Task: estimate the DFT-PBEsol result for the band of the O-H stretch of hydrogen-bonded OH bonded to Hf and Si (one mode per cell) at the reacting site before the step O-HfBr3* + NH3 → O-HfBr2(NH2)* + HBr (earlier: HfBr4 binds at O-H and loses Br as HBr) on SiO₂(101) (α-cristobalite, 4.9 single silanols/nm²) (simulation cell of 1.6 nm²).
Answer: average length of the bonds undergoing the stretching vibration 0.999 Å

Task: estimate the r2SCAN+rVV10 result for the band of the C-C stretch of CH bonded to two C (mixed with the bend of CH bonded to two C; the 2nd highest in wavenumber of 4 such; one mode per cell) at the reacting site after the step Si-H* + SiPh(OMe)3 → Si-SiPh(OMe)2* + MeOH on 2×1-reconstructed (100) face of silicon with one hydrogen atom chemisorbed on every dimer atom (simulation cell of 1.2 nm²) (remark: the product may have lower forms).
Answer: average length of the bonds undergoing the stretching vibration 1.393 Å, Cartesian force constant of the bonded pair projected onto the bond axis 31.8 eV/Å² and contribution of the assigned motion to the band 72 %